## Nb8Ir (Fmmm), (010) surface, 9.7 Å film
GGA-PBEsol results
work function Φ: 4.01 eV